According to r2SCAN, monoclinic S5 Si1 Y5 (C2/m) has a color coordinate L* of 55, a CIELAB a* of 5, a CIELAB b* of 5 and a C*$_{ab}$ of 7.

At the r2SCAN level, rhombohedral strontium copper phosphide SrCu$_{4}$P$_{2}$ (R$\bar{3}$m) shows a Bader partial charge averaged over Sr sites of 1.39 e, a Bader partial charge averaged over Cu sites of 0.16 e and a Bader partial charge averaged over P sites of -1.02 e.

At the r2SCAN+rVV10 level, rhombohedral NaB$_{6}$C$_{6}$N$_{12}$H$_{30}$I (R$\bar{3}$) shows a modulus of the boron nuclear quadrupole coupling e²Qq/h of 1.37 MHz, a highest ν$_{NQR}$(B) of 0.785 MHz, an electric field gradient V$_{zz}$ at C of -6.03 ×10²¹ V/m², a quadrupole asymmetry parameter for carbon of 0.04, an electric field gradient V$_{zz}$ at I of -8.96 ×10²¹ V/m² and a quadrupole asymmetry parameter for iodine of 0.00.

At the r2SCAN level, LiCaAlSi2 (I-4m2) shows a modulus of the calcium nuclear quadrupole coupling e²Qq/h of 1.10 MHz, a highest ν$_{NQR}$(Ca) of 0.236 MHz, an electric field gradient V$_{zz}$ at Al of -0.41 ×10²¹ V/m², a quadrupole asymmetry parameter for aluminum of 0.00, a modulus of the aluminum nuclear quadrupole coupling e²Qq/h of 1.44 MHz and a highest ν$_{NQR}$(Al) of 0.433 MHz.

According to r2SCAN, trigonal yttrium silver zinc fluoride YAgZnF$_{6}$ (P$\bar{3}$1c) has a bulk elastic modulus of 48 GPa.

According to r2SCAN, tetragonal francium americium fluoride Fr$_{2}$AmF$_{8}$ (I4/mmm) has an electron effective mass m* of 18.00 m0.

According to r2SCAN, Nb2WPd (Cmmm) has a Nb 4d partial density of states at the Fermi level per eV per Nb atom of 0.59, a W 5d partial density of states at the Fermi level per eV per W atom of 0.30 and a Pd 4d partial density of states at the Fermi level per eV per Pd atom of 0.27.

According to r2SCAN, tetragonal intermetallic LaPd$_{2}$Ga$_{2}$ (P4/nmm) has a mean atomic volume of 19.6 Å³ per atom.